Computed values

Al4AsP3 (space group P-43m); DFT (PBE); reciprocal of the direction-averaged inverse hole effective mass: 0.320 mₑ
monoclinic InSe (space group C2/m); DFT-LDA; reciprocal of the direction-averaged inverse hole effective mass: 0.275 mₑ [measured: InSe (γ, R3m): hole mass = 0.17 m_e (along c, photoluminescence)]